Calculated properties

Formula	Space group	System	Method	Remark	Result
KVHFCl2	Pmmm	-	r2SCAN	-	calculated band gap 0.00 eV
LiInPb2O6	R3	Hg substituting for In, 1 in 4	PET-OMat-S (machine-learned potential)	-	substitution energy E_sub 4.56 eV
Ca2MnI6	-	neutral manganese monovacancy (VMn) in a sheet, calculated in a cell of 36 atoms	PBEsol+U	doubtful: the moment doesn't fit the electron count, so bands are partly filled on this k-mesh	total magnetization of the cell 15.73 Bohr magnetons; maximum atom-resolved spin moment 4.535 Bohr magnetons
rhombohedral Ca3LaNi8	R3m	neutral nickel monovacancy (VNi) (site 2 of 4), calculated in a cell of 36 atoms	LDA	-	density of electronic states g(E) within roughly 0.4 eV on either side of the Fermi level 0.788 states/eV per atom